{"formula": "tetragonal Li3SmAl4", "sg": "#122", "xc": "the learned potential PET-OMat, at its own relaxed structure and not DFT's", "MLIP-relaxed volume [Å3/atom]": 18.10, "formation energy E_f from a purely MLIP-based relaxation [eV atom⁻¹]": -0.187, "energy above hull (E_hull) from relaxation with only a machine learning interatomic potential [meV/atom]": 127}
{"formula": "EuZr2As2", "sg": "R-3m", "xc": "a learned potential, which relaxed it where DFT didn't", "MLIP-relaxed volume [Å3/atom]": 23.57, "formation energy E_f from a purely MLIP-based relaxation [eV atom⁻¹]": -0.906, "energy above hull (E_hull) from relaxation with only a machine learning interatomic potential [meV/atom]": 327}